AM05 run on CsRbK2Cl4 in P2/m finished: formation energy = -2.10 eV per atom
PET-OMAD-S (machine-learned potential) run on KBaP in F-43m finished: formation energy = -0.68 eV per atom
PBEsol run on GdNi2Al5 in Immm finished: formation energy = -0.59 eV per atom
LDA run on CuPtF6 in P-31c (remark: doubtful: it includes the strain energy of another functional's geometry) finished: formation energy = -1.58 eV per atom
HSE06 run on AsSbSTe2 in Cm (remark: doubtful: it includes the strain energy of another functional's geometry) finished: formation energy = 0.13 eV per atom
r2SCAN run on TiNi4Pt5 in P4/mmm (remark: doubtful) finished: formation energy = -0.31 eV per atom
PBEsol run on antiperovskite Cu4N finished: formation energy = 0.25 eV per atom
PBEsol run on Co3GeTe4 in I-42m finished: formation energy = 0.15 eV per atom
r2SCAN run on CoAgNi4Al8 in P2/m finished: formation energy = -0.49 eV per atom
r2SCAN+SOC run on La4Zn2In in R-3m finished: formation energy = -0.31 eV per atom
RPA@r2SCAN run on Y2AsBi in P4/mmm finished: formation energy = -1.34 eV per atom
LDA run on Sn2Zn3Te2O3 in P1 (remark: doubtful: it includes the strain energy of another functional's geometry) finished: formation energy = -0.91 eV per atom
HSE06 run on MnVSe3 in P21/m (remark: doubtful: it includes the strain energy of another functional's geometry) finished: formation energy = -0.88 eV per atom
mBEEF run on MoInO4 in P-3m1 (remark: doubtful: it includes the strain energy of another functional's geometry) finished: formation energy = -2.00 eV per atom
SCAN+rVV10 run on HfTi4C4P in I4/mmm (remark: doubtful: it includes the strain energy of another functional's geometry) finished: formation energy = -0.82 eV per atom
PBEsol run on CdZr2Mo in P4/mmm finished: formation energy = -0.13 eV per atom
SCAN run on NaPbCoH6 in F-43m finished: formation energy = -0.06 eV per atom
PBEsol run on Na2CdSnSSe3 in Cm finished: formation energy = -0.69 eV per atom
HSE06 run on Rh2NiAg3 in C2/m finished: formation energy = 0.15 eV per atom
PBEsol run on NbMoCo in P3m1 finished: formation energy = 0.28 eV per atom
WC run on MnAu3 in Pm-3m (remark: not the ground state) finished: formation energy = 0.04 eV per atom
rev-vdW-DF2 run on SbSe2 in Pa-3 finished: formation energy = -0.02 eV per atom
optB88-vdW run on Cd2HgSe2Te in Cm (remark: doubtful: it includes the strain energy of another functional's geometry) finished: formation energy = -0.39 eV per atom
r2SCAN run on InB2N2Sb in P3m1 (remark: doubtful: it includes the strain energy of another functional's geometry) finished: formation energy = 0.38 eV per atom